Simulation summary

With HSE, we obtain for BaYNO (P4/mmm, tetragonal) an atomic volume of 17.9 A^3/atom.